Simulation summary

Q: What does HSE06 give for O vacancy with added S near the amorphous SiO$_2$/amorphous InGaZnO$_4$ interface (model 2) (1.3 Å into the amorphous InGaZnO4 from interface 2) (remark: one site in one model; one charge is only metastable; the glass itself may hold the carrier; includes a wider rearrangement of the stack; its depth differs with its charge; this method missed its lab check)?
A: The (+2/+1) charge transition level above the a-InGaZnO$_4$ VBM is 2.97 eV.

Q: What does HSE06 give for an O vacancy next to 2 substitutional N on 2 neighboring O sites, near the interface of amorphous Al$_2$O$_3$ on amorphous InGaZnO$_4$ (6.4 Å into the amorphous InGaZnO4 from interface 1) (remark: one site in one model; a metastable level; the glass itself may hold the carrier; includes a wider rearrangement of the stack; an unsure charge correction; this method missed its lab check)?
A: The (+3/+2) charge transition level above the a-InGaZnO$_4$ VBM is 2.18 eV.